KNaCu2Se2 (space group #164); HSE06 (remark: doubtful: it includes the strain energy of another functional's geometry); enthalpy of formation: -0.8 eV/atom